First-principles data

crystal  system  functional  remark  base-10 logarithm of the unimolecular rate constant from the adsorbed state in s⁻¹ at 250 °C
amorphous SiO2 with 4.1 OH per nm²  reaction OH* + Si(nBu)(OH)3 → C4H11O3Si* + H2O (Si(nBu)(OH)3 = butyltrihydroxysilane), 1.45 nm² cell, gas at 10 Pa  transition-state theory on rev-vdW-DF2//r2SCAN+rVV10  this method missed its lab check on sticking probabilities; a higher saddle may lie on the way; one patch of a glass that a learned potential made; the adsorbed and transition states count from slightly different forms of the surface; the reference surface relaxed to a lower form; the slab has a lower form  0.5